RPBE//r2SCAN+rVV10 run on α-cristobalite SiO2(101) with 4.9 single Si-OH groups per nm², reaction O-SiMe3* + MoO2Cl2 → O-MoO2Cl* + SiMe3Cl (inhibitor's displacement; following O-H* + SiMe3(NMe2) → O-SiMe3* + HNMe2; the grafted Si is bonded to one O of the surface), 1.63 nm² supercell (remark: not checked against measurements) finished: activation barrier (from the adsorbed state) = 2.58 eV, transition-state energy (relative to the separated reactants) = 2.93 eV, reverse barrier (from the adsorbed products) = 2.25 eV, overall barrier (largest rise from any state to a later one, desorption included) = 2.93 eV
HSE06-D3(BJ)//r2SCAN+rVV10 run on Si0.5Ge0.5(100)-(2×1), with one H on each dimer atom, reaction Ge-H* + aniline → Ge-NHPh* + H2, 1.22 nm² cell (remark: r2SCAN+rVV10 missed its lab check on barriers; from a constrained structure, not a true saddle; one random arrangement of the alloy) finished: activation barrier (from the adsorbed state) = 2.12 eV, transition-state energy (relative to the separated reactants) = 1.61 eV
optB88-vdW//r2SCAN+rVV10 run on native oxide of molybdenum, modeled as amorphous MoO3 with 4.1 OH per nm², reaction O-H* + butanal → O-(butanal·H)*, surface cell area 1.46 nm² (remark: r2SCAN+rVV10 missed its lab check on barriers; from a constrained structure, not a true saddle; one patch of a glass that a learned potential made) finished: activation barrier (from the adsorbed state) = 0.51 eV, transition-state energy (relative to the separated reactants) = -0.64 eV
r2SCAN+rVV10 run on dimer-reconstructed clean (100) surface of silicon, p(2×2) with buckled dimers, etch step (*Si)2(*SiF)SiF → the surface without it + SiF2(g) (SiF2 leaving, with its neighbour's F; once the site has reacted with 1 F2), 1.18 nm² supercell (remark: this method missed its lab check on barriers; for the first to leave a perfect terrace; it's only for a move to another site; its electronic state is in doubt; the saddle may be that of another motion) finished: activation barrier = 3.98 eV, reverse barrier (from an intermediate) = 2.52 eV
rev-vdW-DF2//r2SCAN+rVV10 run on OH-terminated amorphous Al2O3 (7.2 OH nm⁻²), reaction OH* + phenol → OPh* + H2O, surface cell area 1.11 nm² (remark: r2SCAN+rVV10 missed its lab check on barriers; includes a surface proton's move; one patch of a glass that a learned potential made; the slab has a lower form) finished: activation barrier (from the adsorbed state) = 0.82 eV
optB88-vdW//r2SCAN+rVV10 run on clean (0001) surface of ruthenium, reaction [C4H8S]H* + RuO4 → [C4H8S]ORuO2(OH)* at a full inhibitor layer of butanethiol (bound by BuSH → C4H9S* + ½ H2; 5.7 per nm²), surface cell area 1.57 nm² (remark: not checked against measurements; the adsorbed precursor is ionized, so this holds only at about one per cell) finished: activation barrier (from the adsorbed state) = 1.30 eV
ωB97M-V//r2SCAN+rVV10 run on Ge(001) surface with a 2×1 surface unit cell and Cl termination, reaction H2(g) + Cl* → H* + HCl(g) (exchange with a surface group; the two bonds swap partners) at a surface Sn atom next to Ge, 2.56 nm² supercell (remark: not checked against measurements) finished: activation barrier (from the adsorbed state) = 1.94 eV, transition-state energy (relative to the separated reactants) = 1.88 eV, reverse barrier (from the adsorbed products) = 1.48 eV, overall barrier (largest rise from any state to a later one, desorption included) = 1.94 eV
optB88-vdW//r2SCAN+rVV10 run on clean (111) surface of copper, reaction SiMe3(NEt2) → C7H18NSi* + H* (by C-H scission; SiMe3(NEt2) = (diethylamino)trimethylsilane), surface cell area 0.88 nm² (remark: r2SCAN+rVV10 missed its lab check on barriers) finished: activation barrier (from the adsorbed state) = 0.74 eV, transition-state energy (relative to the separated reactants) = -0.13 eV
HSE06-D3(BJ)//r2SCAN+rVV10 with a ωB97M-V cluster correction run on OH/NH-terminated β-Si3N4(0001) (6.0 OH/nm², 6.0 NH/nm²), etch step (*N)2(*NH)SiF + HF(g) → (*N)(*NH)SiF2 + *NH (HF breaking the Si-N back bond (to *N)), cell area 1.50 nm² (remark: r2SCAN+rVV10 missed its lab check on barriers; the saddle may be that of another motion; the surface is metastable, as it has a lower form) finished: activation barrier (from the adsorbed state) = 1.27 eV, transition-state energy (relative to the separated reactants) = 0.80 eV, reverse barrier = 0.59 eV
RPBE//r2SCAN+rVV10 run on wurtzite ZnO(0001) with a bridging hydroxyl coverage of 5.6 OH/nm², reaction O-H* + ZnMe2 → O-ZnMe* + CH4 (first ligand exchange), 1.08 nm² supercell (remark: r2SCAN+rVV10 missed its lab check on barriers; a higher saddle may lie on the way; the polar slab has an unscreened field; the saddle covers only a later part of the step) finished: activation barrier (from the start of the path) = 0.55 eV, transition-state energy (relative to the separated reactants) = 0.30 eV, reverse barrier (from the adsorbed products) = 1.11 eV
rev-vdW-DF2//r2SCAN+rVV10 run on bare TiN(100) slab, reaction MoCp2H2 → MoH2(C5H5)* + C5H5* (MoCp2H2 = bis(cyclopentadienyl)dihydridomolybdenum), surface cell area 1.16 nm² (remark: r2SCAN+rVV10 missed its lab check on barriers; a higher saddle may lie on the way; crowded by its periodic images; the adsorbed molecule has a nearly broken bond) finished: activation barrier (from the adsorbed state) = 0.12 eV
HSE06-D3(BJ)//r2SCAN+rVV10 run on amorphous InGaZnO4 surface with 6.9 OH groups per square nanometer, reaction O-H* + SiHCl3 → O-SiHCl2* + HCl (first ligand exchange), cell area 1.16 nm² (remark: r2SCAN+rVV10 missed its lab check on barriers; a higher saddle may lie on the way; one patch of a glass that a learned potential made; other bonds change too) finished: activation barrier (from the adsorbed state) = 0.43 eV, overall barrier (largest rise from any state to a later one, desorption included) = 0.56 eV